monoclinic RbVOBr₂Cl₂ (C2) was studied in DFT (PBEsol) (remark: doubtful), where its orientationally averaged effective hole mass (harmonic average) equals 3.027 m_e.

Within PET-MAD-S 1.6 (machine-learned potential), rhombohedral BeCd₃S₂Se₂ (R3m) is found to have a lowest zone-center optical phonon frequency (negative if imaginary) of -209.3 1/cm.